DFT results

According to r2SCAN meta-GGA, Ir2Rh3 in P21/m has a volume per atom of 13.9 Å3/atom. According to r2SCAN meta-GGA, Ti5NbSb2 in P-4m2 has a volume per atom of 17.8 Å3/atom. At the DFT-LDA level, NbMo3Co3 in P-6m2 shows a volume per atom of 13.0 Å3/atom. At the DFT (PBEsol) level, Y4Sb2PBi in P4/mmm shows a volume per atom of 27.4 Å3/atom. According to DFT (PBEsol), TaNbNi10 in P-1 has a volume per atom of 11.4 Å3/atom. According to MACE-MPA-0 (machine-learned potential), Sn3Ge4 in C2/m has a volume per atom of 28.0 Å3/atom. At the r2SCAN meta-GGA level, Ba4HfSnRu2O12 in R-3m shows a volume per atom of 14.5 Å3/atom. At the EAM (force field) level, Fe7Co in P-6m2 shows a volume per atom of 11.7 Å3/atom. At the rVV10 level, Zr2Sn3PtSe6Te6 in Cm shows a volume per atom of 28.5 Å3/atom. At the r2SCAN+D4 level, AuCu4 in Immm shows a volume per atom of 12.6 Å3/atom. According to PET-OMat-S (machine-learned potential), Zr3AlN in Cmcm has a volume per atom of 17.5 Å3/atom. At the DFT (PBEsol) level, Ga2In2P3As in Cmm2 shows a volume per atom of 23.3 Å3/atom.